AM05 run on Ba₄P₂S (I4₁/amd, #141), neutral Fᵢ center, simulation box of 28 atoms finished: net magnetic moment of the simulation cell (spin only) = 0.992 Bohr magnetons
DFT (r2SCAN) run on Cd₃O₁₂Sn₃W (R3, #146), neutral Vac_Cd center, simulation box of 38 atoms finished: net magnetic moment of the simulation cell (spin only) = 2 Bohr magnetons, maximum spin magnetic moment on a single atom = 0.702 Bohr magnetons
hybrid DFT (HSE06) run on HfK₂PbSe₄ (P2/m, #10), neutral K_Pb center, simulation box of 32 atoms (remark: doubtful) finished: net magnetic moment of the simulation cell (spin only) = 0.000 Bohr magnetons, maximum spin magnetic moment on a single atom = 0.000 Bohr magnetons
hybrid DFT (HSE06) run on AlSb (F-43m), Fe substituting for Al, 1 in 27 finished: net magnetic moment of the simulation cell (spin only) = 5 Bohr magnetons, maximum spin magnetic moment on a single atom = 3.823 Bohr magnetons